crystal, symmetry, case, method, remark, result
Hg3 In2 S6, P3m1, +3% uniaxial strain along [11-20], rev-vdW-DF2, -, energy difference ΔE with respect to the unstrained lattice 1.846 meV per atom; uniaxial stress σ (positive in tension) 0.807 GPa
GaAlAsSb, Pmm2, -1% uniaxial strain along [100], MACE-MPA-0 (machine-learned potential), -, cell volume per atom 26 A^3/atom
O7 Se1 Zn4, F-43m, -, PET-MAD-S 1.6 (machine-learned potential), -, cell volume per atom 12 A^3/atom
half-Heusler HfNiSn, -, -, PET-OMat-S (machine-learned potential), without LO-TO splitting, top zone-centre optical mode 221 cm-1
Ge3 N8 Si3, C2, +2.4% uniaxial strain along [001], DFT (PBEsol), -, maximum first-shell bond length around germanium 1.870 angstrom; average Poisson strain -0.870 %
Cd1 Mg1 Te2, P3m1, +1.5% biaxial strain in the (0001) plane, PBE+SOC, -, average electron effective mass 0.11 m_e
AgMgAuSn, F-43m, at 1.5 GPa, SevenNet-0 (machine-learned potential), -, cell volume per atom 20 A^3/atom
VS2, -, "sheet, +3% uniaxial strain in its plane, at right angles to a shortest lattice vector", DFT (PBEsol), -, lowest zone-center optical phonon frequency (negative if imaginary) 237.4 cm-1
Cd1 S1, P-6m2, -, PBE+D4, -, density of states N(E) averaged over approximately EF ± 0.4 eV 0.180 states/eV per atom; relative energy vs. the sphalerite-type polymorph 263.8 meV per atom
Ga1 O4 Ta1, I41/amd, -, DFT (PBEsol), -, bulk modulus B0 249 GPa
Mg2 Nb1 O6 Sc1, P4/mmm, -, DFT (PBEsol), -, calculated band gap Eg 1.1 eV
O4 Ti1 Zr1, Pmn21, -1.5% biaxial strain in the (001) plane, DFT (PBE), doubtful, average electron effective mass 1.56 m_e